Computed values

Q: What does r2SCAN give for CuNb₂Sb₃ (P4̄m2, #115) (+0.75% [001] uniaxial strain)?
A: The length of lattice vector a is 3.754 Å, the unit cell dimension c is 8.472 Å, the ρ_calc is 8.549 g cm⁻³, the mean NN distance is 2.789 Å, the shortest center-to-vertex distance in the Nb coordination polyhedron is 2.856 Å and the largest Nb–ligand distance in the first coordination shell is 3.028 Å.